DFT results

iridium diffusion along the Σ5 (210)[001] symmetric tilt grain boundary in fcc rhodium; r2SCAN meta-GGA (remark: this method missed its lab check; may depend on the cell's width); activation energy in the easiest direction minus the bulk's: -1.85 eV; activation energy in the easiest direction minus the bulk's, plus the segregation energy: -1.88 eV
diffusion of manganese atoms along the Σ9 coincidence-site-lattice symmetric tilt boundary (114)[1-10] in fcc copper; RPBE (remark: the same calculation in r2SCAN missed its lab check; may depend on the cell's width); activation energy in the easiest direction minus the bulk's: -0.27 eV; activation energy in the easiest direction minus the bulk's, plus the segregation energy: -0.45 eV